Simulation summary

C₁₈H₁₀Cd₂N₄O₁₂ (No. 12) was studied in r2SCAN+rVV10, where its cadmium 4d occupation number per atom equals 10, its centroid of the occupied Cd 4d PDOS (E_VBM = 0) equals -6.78 eV, its carbon 2p occupation number per atom equals 2.4, its centroid of the occupied C 2p PDOS (E_VBM = 0) equals -6.16 eV, its oxygen 2p occupation number per atom equals 4.7 and its centroid of the occupied O 2p PDOS (E_VBM = 0) equals -4.18 eV.
Sn₄Bi₃ (No. 166) was studied in r2SCAN+rVV10, where its tin 5s occupation number per atom equals 1.6, its centroid of the occupied Sn 5s PDOS (E_F = 0) equals -6.77 eV, its tin 5p occupation number per atom equals 2.3, its centroid of the occupied Sn 5p PDOS (E_F = 0) equals -2.94 eV, its bismuth 6s occupation number per atom equals 1.8 and its centroid of the occupied Bi 6s PDOS (E_F = 0) equals -10.87 eV.